DFT results

crystal  symmetry  theory  incompressibility [GPa]
vanadium rhenium carbide V3ReC3  I-43m  DFT (r2SCAN)  284